Simulation summary

r2SCAN + harmonic transition-state theory gives I migration by the interstitial mechanism in Ni2Al3 (P-3m1) (at rest I takes a site of Al and pushes that atom out, in the fastest direction, along [001]) (remark: not checked against measurements; the lowest interstitial has a host atom off its site, which may take a high barrier to reach; in the undisturbed crystal it would dissolve less, bind to vacancies much more strongly and perhaps move faster; one saddle of the network is mostly a move of host atoms, with an assumed prefactor; most of the impurity would be trapped at vacancies, so a measured diffusivity would be lower; reaching this path from the most stable site may cost more) a log10 diffusivity (m²/s, T = 100 °C) of -27.4, a log10 diffusivity (m²/s, T = 400 °C) of -18.4, a log10 diffusivity (m²/s, T = 800 °C) of -14.3, an activation energy for diffusion from the Arrhenius slope at 400 °C of 1.48 eV and a common logarithm of the diffusion frequency factor D₀ in m²/s at 400 °C of -7.3.
PBEsol + harmonic transition-state theory on rescaled r2SCAN geometries and vibrations gives interstitial fluorine diffusion in NNb₂ (P3̄1m, No. 162) (in the (001) plane, along the fastest axis) (remark: not checked against measurements; the barrier for three-dimensional diffusion is at rougher settings; one hop wasn't confirmed by a DFT saddle, so a barrier may be higher) a log10 diffusivity (m²/s, T = 100 °C) of -14.5, a log10 diffusivity (m²/s, T = 400 °C) of -11.0, a log10 diffusivity (m²/s, T = 800 °C) of -9.5, an activation energy for diffusion from the Arrhenius slope at 400 °C of 0.56 eV and a common logarithm of the diffusion frequency factor D₀ in m²/s at 400 °C of -6.8.